Calculated properties

- CoSnCl5F (P1), under 2 GPa pressure: PBEsol largest local magnetic moment (spin contribution) 2.417 μB
- Hf5S (C2/m): r2SCAN density of states N(E) averaged over approximately E_F ± 0.2 eV 0.889 states/eV per atom
- Ta4GaSi (I422): r2SCAN density of states N(E) averaged over approximately E_F ± 0.2 eV 0.497 states/eV per atom, free-carrier plasma energy averaged over all directions 3.670 eV, ab-plane unscreened plasma frequency 2.607 eV, c-axis Drude plasma frequency 5.178 eV, ⟨ρλ⟩ (orientational average) 16.09 10⁻¹⁶ Ω m², ab-plane ρ × λ 28.56 10⁻¹⁶ Ω m²
- HfAgIn (P63/mmc), lattice parameters set to HfPdIn values: PBEsol phonon-limited basal-plane resistivity at 300 K 58.78 uOhm cm, phonon resistivity ρ_ph parallel to c at T = 300 K 9.278 uOhm cm, electron-phonon coupling constant λ 0.459, electronic MFP λ_e (T = 300 K) 5.235 nm
- Sc2PO (R-3m): MACE-MPA-0 (machine-learned potential) G_H 45.37 GPa, modulus of elasticity (Hill average) 118.3 GPa, elastic constant C11 142.0 GPa, elastic constant C12 79.58 GPa, elastic constant C13 73.80 GPa, elastic constant C33 164.2 GPa
- LaRuCo2 (C2/m): SevenNet-0 (machine-learned potential) mean atomic volume 18.4 Å³ per atom
- AgCu5 (Pmmm): r2SCAN mean atomic volume 12.5 Å³ per atom
- K2ScSbTe2S2 (P2/m): r2SCAN+rVV10 (remark: doubtful: it includes the strain energy of another functional's geometry) E_mix (ref. K2ScSbTe4 and K2ScSbS4, both P2/m) 100.8 meV/atom
- NbNi2Cu (P4/mmm), lattice parameters set to NbIr2Cu values: PBEsol density of states N(E) averaged over approximately E_F ± 0.2 eV 1.688 states/eV per atom, Fermi velocity averaged over the Fermi surface 1.516 10⁵ m/s, spin polarisation of the electronic states near the Fermi level 42.17 %, largest local magnetic moment (spin contribution) 0.475 μB
- Ni5Ag3 (Cmmm), on the lattice of Pd5Ag3: PBEsol+DMFT maximum PM-phase persistent d-shell moment 0.689 μB, largest unscreened (instantaneous) d-shell local moment 1.039 μB, m*/m_band 5.165
- HfPdCuIn (F-43m), biaxially strained by +3% in the (110) plane: SevenNet-l3i5 (machine-learned potential) (remark: without LO-TO splitting) highest phonon wavenumber at q = 0 (without LO–TO splitting) 174 1/cm
- SrPbTe2 (R-3m), lattice parameters set to SrCaTe2 values: HSE06 calculated min. direct gap 2.121 eV
- Ni6AlAs (P4/mmm): PET-OMat-S (machine-learned potential) bulk modulus K 184 GPa
- MgScNS (P4/mmm): LAK CBM effective mass 0.41 m0
- YZnSn2 (P4/nmm): LDA (remark: without LO-TO splitting) highest phonon wavenumber at q = 0 (without LO–TO splitting) 199 1/cm
- GaTlF6 (R-3): PBEsol (remark: doubtful) calculated density 5.896 g cm⁻³